Simulation summary

DFT (PBEsol) gives AlTaO4 (C2/m) a shortest distance from Al to another atom of 1.821 Å.

DFT (PBEsol) gives theta-Al2O3 (C2/m) a shortest distance from Al to another atom of 1.763 Å.